monoclinic Li3Se4 in C2 was studied in r²SCAN+rVV10 with the gap of HSE06, with independent particles, where its imaginary part of the film's refractive index at 193 nm equals 0.96 and its 193 nm refractive index (RI) of the film equals 2.25.
orthorhombic ordered Cd0.5Zn0.5As2 (010) in F222 was studied in r²SCAN+rVV10 (remark: may be polar), where its surface energy equals 1.00 J/m².